First-principles data

[GGA-PBEsol] CaO5SrTe (Cm): volume = 15.8 Å³/atom
[r²SCAN] O10SSeSn2 (C2), external pressure of 1.5 GPa: volume = 13.5 Å³/atom
[GGA-PBEsol] K2Sb2SSe3 (P1), at 8 GPa: volume = 22.9 Å³/atom
[CHGNet 0.3.0 (machine-learned potential)] TaNiPt (C2/m), +3% biaxial strain in the (001) plane: volume = 15.0 Å³/atom
[r²SCAN] CoFe3Ni6Pd2 (P4mm), +1% equibiaxial strain in (110): volume = 11.9 Å³/atom
[r²SCAN] AlNb4 (Fmmm), uniaxial strain ∥ [001]: -1.5%: volume = 17.4 Å³/atom
[PET-MAD-S 1.6 (machine-learned potential)] Mo6SnSi (P4/mmm): volume = 15.6 Å³/atom
[GGA-PBEsol] AgPt7 (R-3m): volume = 15.2 Å³/atom
[WC] O3Y4 (I4/mmm): volume = 16.0 Å³/atom
[PET-OMat-S (machine-learned potential)] BaO6RuSrTi (F-43m), uniaxial strain ∥ [111]: +3%: volume = 12.9 Å³/atom
[PET-OMat-S (machine-learned potential)] Hg2SSe2Zn (P3m1): volume = 21.9 Å³/atom
[r²SCAN] Pb3SSe3Sn (I4mm): volume = 28.5 Å³/atom
[PET-OMAD-S (machine-learned potential)] I4InO12Rb (C2), +1% equibiaxial strain in (001): volume = 17.1 Å³/atom
[r²SCAN] Cd2PbS3 (P-3m1): volume = 22.3 Å³/atom
[MACE-MPA-0 (machine-learned potential)] Ge3MoSiV (Cm): volume = 14.7 Å³/atom
[r²SCAN] KNb3O9Rb2 (P3m1), external pressure of 6 GPa: volume = 12.9 Å³/atom